crystal & symmetry & method & result \\
\hline
LiCaScF$_6$ & P3 & HSE & formation energy -3.82 eV/atom \\
NbRu$_5$ & P$\bar{6}$2m & r²SCAN & density of states within about 0.2 eV of the Fermi level 0.983 states/eV per atom; Drude plasma energy (mean over directions) 5.185 eV; Drude plasma energy (in the basal plane) 4.834 eV; Drude plasma energy (along c) 5.824 eV; resistivity times mean free path, ρλ (mean over directions) 7.424 10⁻¹⁶ Ω m²; resistivity times mean free path, ρλ (in the basal plane) 8.314 10⁻¹⁶ Ω m² \\
FrCu$_3$S$_2$ & P$\bar{3}$m1 & r²SCAN+SOC & mean electron effective mass 0.45 m_e \\
Ca3Mg3Ag2Au4 & Cm & r²SCAN & density of states within about 0.4 eV of the Fermi level 0.427 states/eV per atom; highest zone-centre vibration of the computed cell 265.2 cm⁻¹; energy of mixing from CaMgAu2 and CaMgAg2 in the R-3m structure -11.58 meV/atom \\